First-principles data

* sinoite (Si2N2O), V_N center, charge +2, spin 1/2, about C1 symmetry, nucleus: O with 2 Si at 1.59 to 1.67 Å, 3.64 Å from the atom with the most spin: hybrid DFT (HSE06) (remark: this charge is never the stable one) smallest-magnitude principal value of the ¹⁷O hyperfine tensor -37.7 MHz, ¹⁷O principal hyperfine coupling constant (middle by magnitude) -38.2 MHz, ¹⁷O HFC principal value Aii (greatest in magnitude) -52.5 MHz, core-polarisation term of the isotropic ¹⁷O HFCC 3.00 MHz
* Mg segregant at the O-terminated Mo(110)/SiO2(0001) coincidence interface (SiO2 as α-quartz), most stable interstitial site, one solute atom per 1.19 nm², matched at 17:6 surface cells, rotated by 4.7°, SiO2 strained by -0.9% and -4.3%: DFT (r2SCAN) (remark: not checked against measurements; an idealized interface, with no sites tried inside the SiO2; the partner has distorted) solute binding energy relative to a substitutional site in bulk Mo, negative if bound -2.23 eV
* Ti3SiC2 in P63/mmc: PBEsol on r2SCAN geometries ΔEf (against diamond) -0.93 eV atom⁻¹
* amorphous SiOCN with 11 at.% H (Si40O40N18C10H14 model), reaction Si-C + HF → Si-F + H-C of one molecule with one Si-C bond, at one 1.84 Å bond picked as typical, with the attacked Si bonded to 1 O and 3 C, and the leaving C to 2 H and 2 Si at angles of 105°, 109° and 114° to the bond: transition-state theory on r2SCAN+rVV10 (remark: not checked against measurements; the glass is a bond-switching model; may be several orders of magnitude too high; no tunnelling or back reaction) log10 rate coefficient (s⁻¹, molecule already at the bond, 25 °C) -1.9, log₁₀ of the pseudo-first-order rate constant per bond in s⁻¹, in equilibrium with gas at 1 bar and 25 °C -19.5
* Ni_4/graphene, lowest form found, unreacted with the surface: r2SCAN+rVV10 (remark: this method missed its lab check) Eb/n relative to isolated adatoms (positive = attractive) 1.28 eV, dissociation energy for loss of one atom as an isolated adatom 1.94 eV, ΔE per atom relative to bulk metal 2.38 eV, E_bind per atom, free-atom reference (positive = stable) 2.47 eV, fragmentation energy, N → 2 + 2 atoms, both fragments adsorbed 2.40 eV
* amorphous SiO2 with a surface OH density of 4.1 nm⁻², C atom (in a molecule with no bond to the surface; bonded to 2 H and 2 C) of intact adsorbed (3-aminopropyl)triethoxysilane, coverage 0.69 per nm²: r2SCAN+rVV10 (remark: one small patch, and a learned potential made the glass; the surface is metastable, as it has a lower form) minimum C–H bond length 1.09 Å, longest C-H bond distance 1.10 Å, length of the shortest carbon–carbon bond 1.52 Å, upper end of the C–C bond-length range 1.54 Å, perpendicular height above the outermost heavy atom of the adsorbate-free substrate 1.7 Å
* amorphous InGaZnO4 of low density (4.75 g/cm³), Zn atom (neighbours O at 1.89, 2.02 and 2.11 Å; H at 1.75 Å; nearest metal Ga at 2.82 Å; 1.71 Å from the defect) at an O vacancy holding one H (charge 0; as H on metal; the missing O was bonded to 1 In, 1 Ga and 1 Zn; nearest metals Zn at 1.7 Å, Ga at 1.9 Å, In at 2.8 Å, Ga at 3.2 Å and Zn at 3.7 Å): HSE06 on r2SCAN geometries (remark: not checked against measurements; a learned potential made the glass; it may ionize in a larger cell; the isotropic part lacks core polarization; this form is never the stable one in HSE06) isotropic value of the ⁶⁷Zn hyperfine A tensor 71.2 MHz, ⁶⁷Zn hyperfine principal value (smallest in magnitude) 67.6 MHz, intermediate-magnitude ⁶⁷Zn A-tensor principal component 68.4 MHz, largest-magnitude ⁶⁷Zn A-tensor principal component 77.7 MHz
* monoclinic P21/c Hf0.5Zr0.5O2 with 9.38% anion-site N doping and 4.69% of O sites vacant for charge compensation, stress-free, one quasi-random Hf16Zr16O55N6 cell: DFT (r2SCAN) (remark: not checked against measurements) average high-frequency dielectric constant ε∞ 4.93
* AlN(0001) with 75% OH and 25% H2O on the top-layer Al sites, surface O atom (bonded to H and Al, and to Hf of the adsorbate; donating an H bond to O; level with the adsorbate-free surface's top heavy atom; one of 3 alike) beside reacted HfCl4 (split into Cl3Hf (on O) and Cl (with no bond to the surface)), coverage 1.00 per nm²: r2SCAN ΔSCF on r2SCAN+rVV10 geometries (remark: its lab check passed, but had no case like this; the slab has an unscreened polarization field; the surface is metastable, as it has a lower form; the slab's own field lowers the top's lines by roughly 0.55 eV against the substrate's; other products may be lower) O 1s XPS peak position on a binding-energy scale zeroed at the adsorbate-free surface's vacuum level and calibrated with one measured line 536.71 eV
* 4-atom Sn cluster on the clean buckled-dimer Si(100)-p(2×2) surface, lowest form found, unreacted with the surface: rev-vdW-DF2 (remark: the same calculation in r2SCAN+rVV10 missed its lab check; the program warned about an electronic state; a cluster changed between flat and heaped in this method; the flat form isn't level) E_bind per atom, free-atom reference (positive = stable) 3.59 eV
* Al in Fm-3m, H_i diffusion, no tunneling: r2SCAN+rVV10 + harmonic transition-state theory on rescaled r2SCAN geometries and vibrations (remark: the same calculation in r2SCAN missed its lab check on activation energies) base-10 logarithm of the diffusivity D (m²/s) at 100 °C -9.1, base-10 logarithm of the diffusivity D (m²/s) at 400 °C -7.9, base-10 logarithm of the diffusivity D (m²/s) at 800 °C -7.4, Arrhenius activation energy Ea of diffusion at 400 °C 0.19 eV, log10 of the diffusion pre-exponential factor D0 (m²/s) at 400 °C -6.5
* clean tungsten (110) surface, reaction MoOCl4 → MoOCl3* + Cl* at a full inhibitor layer of aniline (bound by aniline → C6H6N* + ½ H2; 2.0 per nm²), 1.48 nm² cell, gas at 10 Pa: transition-state theory on optB88-vdW//r2SCAN+rVV10 (remark: not checked against measurements; with estimated vibrations) Arrhenius activation energy of the reaction from the adsorbed state at 400 °C 0.75 eV, log10(k/s⁻¹) from the adsorbed state at 400 °C 7.6, base-10 logarithm of the reverse rate coefficient in s⁻¹ at 400 °C 10.6, log10 of the site-normalised forward rate (s⁻¹) at 400 °C, reverse step neglected 4.1
* Re_Mo with an adjacent Se vacancy in freestanding single-layer 2H-MoSe2: hybrid DFT (HSE06) (remark: the spin is unsure; such sites, shapes and spins missed their lab check) net spin magnetic moment (q = -1) 2 μB
* a free-standing (100) film of 12 cation layers cut from monoclinic (P21/c) ZrO2, bare: r2SCAN+rVV10 (remark: the same calculation in HSE06 missed its lab check; the k-mesh can miss a band edge) bulk-referenced ionization potential (average of the two surfaces) 7.77 eV
* the gas-phase dissociation WO2H2 → WO2H + H: r2SCAN-D4//ωB97X-D3(BJ) (remark: not checked against measurements) BDE(0 K) 3.40 eV
* [Co(C2O4)(H2O)4]⁺(aq), octahedral, singlet, ligand bound by 2 carboxyl O; ligand, in any protonation state: oxalate: ωB97M-V/SMD//B3LYP-D4 with no outer waters E(HOMO) -10.360 eV, LUMO level (possibly a diffuse orbital) -0.834 eV, continuum-model energy of solvation -526.1 kJ mol⁻¹, dipole moment μ about the centre of mass 26.22 D
* pre-reaction complex for the gas-phase abstraction reaction CrO2Cl2 + H → CrO2Cl + HCl, doublet: ωB97X-D3(BJ) entropy change from the isolated reactants at 298 K and 1 bar -53.7 J/(mol K), total Hirshfeld charge of the reactant 1 fragment -0.02 e, sum of atomic spin populations over the first reactant 0.03
* surface reaction MoBr4* + SiCl3* ⟶ MoBr3* + SiBrCl3* on the Si-terminated tetragonal MoSi2(112) slab: r2SCAN+rVV10//rev-vdW-DF2 (remark: this method puts whole depositions too far uphill) energy change of the surface reaction, each species adsorbed on its own -0.44 eV
* one Au atom on free-standing monolayer 1H-NbS2 with two S vacancies, one in each face and as close as they can be, where it lands, in a periodic sheet of 46 atoms: rev-vdW-DF2 work function of the atom-bearing side 5.95 eV
* chlorine incorporated in place of oxygen in an amorphous In-Zn-O network (In-to-Zn ratio of 1 to 3), at an O site originally bonded to Zn at 1.98 Å, Zn at 2.03 Å, Zn at 2.04 Å, In at 2.06 Å: hybrid DFT (HSE06) (remark: a learned potential made the glass; not checked against measurements; one site in one model) V_O filling energy per ½Cl2 (charge 0 vacant, +1 occupied, εF at the CBM, negative if energy is released) -1.40 eV, V_O filling energy per ½Cl2 (charge +2 vacant, +1 occupied, εF at the CBM, negative if energy is released) -0.76 eV
* YZnGa in P63/mmc, r2SCAN structure: LAK + Boltzmann transport with a constant mean free path (remark: not checked against measurements) three-axis average of the transverse orbital MR at a field-mean free path product of 100 T nm 1.9 %, three-axis average of the transverse orbital MR at a field-mean free path product of 1000 T nm 51 %, longitudinal Lorentz-force magnetoresistance Δρ/ρ0 (three-axis mean, B × mean free path = 100 T nm) 0.63 %, longitudinal Lorentz-force magnetoresistance Δρ/ρ0 (three-axis mean, B × mean free path = 1000 T nm) 11 %
* OH-terminated amorphous HfO2 (6.7 OH nm⁻²), reaction [C2H5O]* + HfCp(NMe2)3 → NMe2* + [C2H5O]Hf(C5H5)(NMe2)2 (HfCp(NMe2)3 = (cyclopentadienyl)tris(dimethylamido)hafnium) at a full inhibitor layer of ethanol (bound by EtOH + OH* → C2H5O* + H2O; 5.9 per nm²), less one molecule per cell,, 1.19 nm² cell: ωB97M-V//r2SCAN+rVV10 (remark: not checked against measurements; a higher saddle may lie on the way; from a constrained structure, not a true saddle; one patch of a glass that a learned potential made; the constraint may raise the top) ETS − E(separated reactants) 1.62 eV, activation energy from the adsorbed state 2.70 eV
* amorphous Si3N4 (NH2: 4.3 nm⁻², NH: 4.3 nm⁻²), N atom (in C6H18HfN3; bonded to 2 C and Hf, and to Si of the surface) of the adsorbed product of the step N-H* + Hf(NMe2)4 → N-Hf(NMe2)3* + HNMe2, coverage 0.86 per nm²: r2SCAN on r2SCAN+rVV10 geometries (remark: one small patch, and a learned potential made the glass; the surface is metastable, as it has a lower form; the product may have lower forms) ground-state Bader charge of N -1.37 e, final-state Bader charge of N, including the core-hole charge -1.26 e, increase in the adsorbate's Bader electron population with the core hole (an overestimate of the charge transfer) 0.21
* 3C-SiC in F-43m, Cl_C center: r2SCAN with HSE06 band edges (remark: a further charge may be stable) maximum stable charge state 3 e, lowest value of q among the stable charge states 0.00 e